amorphous Ga-Zn mixed oxide with a molar Ga-to-Zn ratio of 1:2, O atom (neighbours Zn at 1.95 Å (which has 4 O), Zn at 1.95 Å (4 O), Zn at 1.99 Å (3 O), Zn at 2.06 Å (4 O); 2.98 Å from the defect) at an O vacancy (charge 0; the missing O was bonded to 1 Ga and 2 Zn; nearest metals Zn at 1.3 Å, Ga at 1.6 Å, Zn at 1.7 Å, Zn at 3.4 Å and Ga at 3.5 Å) | r²SCAN ΔSCF (remark: not checked against measurements; a learned potential made the glass) | O 1s BE shift vs. mean O BE of the defect-free film: -0.87 eV
SiO2(10-10) (α-quartz) hydroxylated with 7.6 vicinal silanols per nm², O atom (bonded to O and Si of the surface) of adsorbed atomic O, at a coverage of 0.76/nm² | HSE06 ΔSCF on r²SCAN+rVV10 geometries (remark: not checked against measurements; at best metastable, as a reacted form is lower; a bond of the surface opens; less sure, as electrons probably drifted into a level that the hole pulls down) | O 1s core-level shift with respect to O bound to 2 H atoms in gaseous H2O: -0.58 eV